H2S/α-cristobalite SiO2(101), surface groups: 2.4 OSiMe3 nm⁻² + 2.4 OH nm⁻² (coverage 0.61 per nm², intact) was studied in CCSD(T)-corrected RPA+rSE//r2SCAN+rVV10 (remark: not checked against measurements; one of several forms of this termination), where its adsorption energy (negative if bound) equals -0.42 eV. HfCl4 adsorbed on Si(100)-(2×1), with one OH and one H on each dimer, and every OH on the same side of the row (coverage 0.85 per nm², intact) was studied in rev-vdW-DF2//r2SCAN+rVV10 (remark: not checked against measurements), where its adsorption energy (negative if bound) equals -1.05 eV. Within RPBE-D3//r2SCAN+rVV10, adsorbed SiH2 on hydroxylated alpha-Al2O3(0001), 15.3 bridging OH/nm² (coverage 0.73 per nm², intact) (remark: not checked against measurements) is found to have an adsorption energy (negative if bound) of -1.79 eV. Within HSE06-D3//r2SCAN+rVV10, AlMeCl2 adsorbed on hydroxylated monoclinic HfO2(-111), with 2.3 terminal OH and 2.3 bridging OH per nm² (coverage 0.76 per nm², intact) (remark: not checked against measurements; counts from the monomer, though the vapour can be largely dimers; a bond of the surface opens) is found to have an adsorption energy (negative if bound) of -3.38 eV.